vdW-DF-cx predicts that NaMgZnBO3Br2 in #146 (remark: doubtful) has a hole eff. mass (directional harmonic avg.) of 3.362 m0.
r2SCAN+rVV10 predicts that MgB2GeO6 in #148 has a hole eff. mass (directional harmonic avg.) of 1.432 m0.
rVV10 gives Na6AsPS8 in #6 (remark: doubtful) a hole eff. mass (directional harmonic avg.) of 4.057 m0.
TASK predicts that TlScCl2F4 in C2/m (remark: doubtful) has a hole eff. mass (directional harmonic avg.) of 1.301 m0.
hybrid DFT (HSE06) predicts that Ca4Te3O in Pm-3m has a hole eff. mass (directional harmonic avg.) of 0.522 m0.
DFT-LDA predicts that NaLaSeS in C2/m has a hole eff. mass (directional harmonic avg.) of 0.723 m0 and an energy of mixing ΔE_mix (reference states: NaLaSe2 and NaLaS2, both in space group R-3m) of 4.682 meV per atom.
AM05 gives KMgBiBr6 in P312 a hole eff. mass (directional harmonic avg.) of 2.908 m0.
DFT (PBEsol) gives ScZn3AlO6 in R3m a hole eff. mass (directional harmonic avg.) of 1.080 m0, a Hill shear modulus of 57.23 GPa, a Hill-averaged Young's modulus of 154.3 GPa, a c11 of 251.5 GPa and a c12 of 132.2 GPa.
DFT (r2SCAN) gives Na2InSbI6 in #146 a hole eff. mass (directional harmonic avg.) of 0.310 m0.
DFT (PBEsol) predicts that Mg3ZnO4 in R-3m has a hole eff. mass (directional harmonic avg.) of 1.103 m0.
optB88-vdW gives Cu2ZnZrSe4 in I-42m (remark: doubtful) a hole eff. mass (directional harmonic avg.) of 1.874 m0.
DFT-LDA predicts that SrMg2S3 in #164 has a hole eff. mass (directional harmonic avg.) of 0.456 m0.
DFT (r2SCAN) gives LaAlB2O6 in #148 a hole eff. mass (directional harmonic avg.) of 2.477 m0.
DFT (PBEsol) gives Zr2Ti2PdPt3Si4 in #42 a hole eff. mass (directional harmonic avg.) of 0.651 m0, a Hill shear modulus of 68.24 GPa, a Hill-averaged Young's modulus of 180.3 GPa, a maximum phonon frequency at Γ (simulation cell) of 348.1 1/cm, an energy of mixing ΔE_mix (reference states: ZrTiPt2Si2 and ZrTiPd2Si2, both in space group P-4m2) of 0.286 meV per atom and a VRH Poisson's ratio of 0.321.
SCAN predicts that RuBiSe in #14 has a hole eff. mass (directional harmonic avg.) of 0.564 m0.
DFT (PBEsol) predicts that InGaAl2Sb4 in #8 has a hole eff. mass (directional harmonic avg.) of 0.082 m0, a Hill shear modulus of 27.11 GPa, a Hill-averaged Young's modulus of 68.95 GPa, a maximum phonon frequency at Γ (simulation cell) of 310.8 1/cm, a VRH Poisson's ratio of 0.272 and an empirically estimated Vickers hardness of 4.094 GPa.
DFT (r2SCAN) predicts that Na2In2S3Te in #5 has a hole eff. mass (directional harmonic avg.) of 0.660 m0, a Hill shear modulus of 8.88 GPa, a Hill-averaged Young's modulus of 24.01 GPa, a VRH Poisson's ratio of 0.351 and a longitudinal sound speed in the polycrystalline material of 3.287 km s⁻¹.
DFT (PBEsol) predicts that Sr3GeO4 in #38 has a hole eff. mass (directional harmonic avg.) of 0.550 m0.
DFT (r2SCAN) predicts that Al4GeSnO10 in #38 (remark: doubtful) has a hole eff. mass (directional harmonic avg.) of 2.965 m0.
TASK gives Au2CaSiSe2Te2 in #5 a hole eff. mass (directional harmonic avg.) of 0.312 m0.
DFT-LDA gives K2AlH5 in #123 a hole eff. mass (directional harmonic avg.) of 0.694 m0.
TPSS gives CsNaO in P4/nmm (remark: doubtful) a hole eff. mass (directional harmonic avg.) of 1.452 m0.
DFT (PBEsol) predicts that NaLiMgTe2 in I-4m2 has a hole eff. mass (directional harmonic avg.) of 0.531 m0.
TM predicts that MgHg2Se2Te in #44 (remark: doubtful: the gap is so narrow that the bands may be inverted) has a hole eff. mass (directional harmonic avg.) of 0.092 m0.